How well do first-principles methods describe NaCeSe2 (R-3m)?

### Lattice constant a
| source | value | notes |
|---|---|---|
| GGA-PBEsol | 4.234 Å | calculated |
| expt. | 4.303 Å | NaFeO2 type |

### Lattice constant c
| source | value | notes |
|---|---|---|
| GGA-PBEsol | 20.58 Å | calculated |
| expt. | 20.76 Å | NaFeO2 type |